Computed values

[r²SCAN+rVV10] bare Si₀.₅Ge₀.₅(100) in the p(2×2) buckled-dimer reconstruction, surface Ge atom (bonded to Si and 2 Ge, and to O of the adsorbate; 0.6 Å below the adsorbate-free surface's top heavy atom) beside intact adsorbed O2, areal coverage of 0.82 per square nanometer (remark: one random arrangement of the alloy; at best metastable, as a reacted form is lower): Ge-Si bond distance = 2.36 angstrom, lower end of the Ge–Ge bond-length range = 2.43 angstrom, maximum Ge–Ge bond length = 2.45 angstrom, r(Ge_surf–O_ads) = 1.88 angstrom